Computed values

When the etch step (*O)3SiF + PF5(g) → (*O)2SiF2 + *OPF4 (PF5 breaking the Si-O back bond) on amorphous SiO2 with 4.1 OH per nm² (at the Si that starts bonded to F at 1.58, O at 1.60, O at 1.61 and O at 1.63 Å, whose 1.60 Å bond breaks, 1.45 nm² cell) is calculated with r2SCAN+rVV10 (remark: one patch of a glass that a learned potential made; one site of one small amorphous model; the reference surface relaxed to a lower form; the surface is metastable, as it has a lower form; charges from the smooth valence density), the Bader effective charge of the reacting Si atom at the reaction's saddle point is 3.27 e, the Bader effective charge of the reacting O atom at the reaction's saddle point is -1.58 e, the Bader effective charge of the reacting P atom at the reaction's saddle point is 3.84 e and the Bader effective charge of the reacting F atom at the reaction's saddle point is -0.81 e.